| formula | space group | system | theory | remark | mh* (harmonic average over directions) [m_e] |
|---|---|---|---|---|---|
| C26H10N4S4 | P-1 | - | r2SCAN+rVV10 | doubtful | 3.147 |
| Sr2TaNO3 | Immm | - | BEEF-vdW | - | 0.368 |
| C6Al2Cl10N2S4 | P-1 | at a pressure of 0.5 GPa | LDA | - | 2.359 |
| NaBeAs | P4/nmm | - | r2SCAN | - | 0.307 |